Simulation summary

SrRe2O8 [P-3m1, #164] by r2SCAN+rVV10 → E(VB) − E(VB−1) 0.00 eV
CsRbTe5 [Cm, #8] by r2SCAN+rVV10 → E(VB) − E(VB−1) 0.80 eV
Zn4Be3Si3O12S [P-43n] by r²SCAN → E(VB) − E(VB−1) 0.00 eV
C11H20AuClN4O [P-1] by r2SCAN+rVV10 → E(VB) − E(VB−1) 0.11 eV
La3AgSnS7 [P63, #173] by r²SCAN → E(VB) − E(VB−1) 0.00 eV
NaLi4Cl5 [C2/m] by r²SCAN → E(VB) − E(VB−1) 0.00 eV
Ag3RhF6 [C2/m, #12] by r²SCAN → E(VB) − E(VB−1) 0.03 eV
Rb3Sc3ZrSe8 [R-3m, #166] by r2SCAN+rVV10 → E(VB) − E(VB−1) 0.00 eV
anti-bixbyite Mg3As2 by r²SCAN → E(VB) − E(VB−1) 0.00 eV
ScI3 [R-3, #148] by r2SCAN+rVV10 → E(VB) − E(VB−1) 0.00 eV
C12H13BF2O4 [P-1, #2] by r2SCAN+rVV10 → E(VB) − E(VB−1) 0.00 eV
C6H12CaN4O9S2 [P-1, #2] by r2SCAN+rVV10 → E(VB) − E(VB−1) 0.01 eV
SeIBr [Cm, #8] by r2SCAN+rVV10 → E(VB) − E(VB−1) 0.56 eV
Ca3CrN4 [Pmn21, #31] by r²SCAN → E(VB) − E(VB−1) 0.02 eV
CdTh(AsO4)2 [I-4m2, #119] by r²SCAN → E(VB) − E(VB−1) 0.00 eV
K3Dy2ErO6 [C2/m] by r²SCAN → E(VB) − E(VB−1) 0.00 eV